First-principles data

DD-r²SCAN gives a N atom occupying an O lattice site paired with an Al atom occupying a Ge lattice site (N$_{\mathrm{O}}$–Al$_{\mathrm{Ge}}$) in α-quartz germanium oxide (lowest-energy structure taken separately for each charge) (remark: the pair may not be bound; not checked against measurements) a relaxation volume for q = -1, E$_F$ at the VBM of 4.9 Å³ and a relaxation volume in charge state -1 with the Fermi level at the conduction band minimum of -2.7 Å³.